(1 0 0)-oriented orthorhombic MnP surface in Pnma, No. 62, slab thickness = 10.4 Å; PBE; average nearest-neighbor distance: 2.288 Å; vertical distance between the film's topmost and bottommost nuclei: 9.851 Å; shortest interatomic distance: 2.276 Å
YInN2 in I41/amd, (001) surface, 7.0 Å film; PBEsol; average nearest-neighbor distance: 2.290 Å; vertical distance between the film's topmost and bottommost nuclei: 4.727 Å; shortest interatomic distance: 2.251 Å
(10-10)-oriented L11 CuPt surface in R-3m, No. 166, slab thickness = 3.9 Å; PBE; average nearest-neighbor distance: 2.564 Å; vertical distance between the film's topmost and bottommost nuclei: 2.419 Å; shortest interatomic distance: 2.544 Å
YKF2I2 in R3m, No. 160, two-dimensional crystal, layer number N = 1; PBE+D3(BJ); average nearest-neighbor distance: 2.638 Å; vertical height h between the lowest and highest atoms: 8.137 Å; lattice constant a: 4.076 Å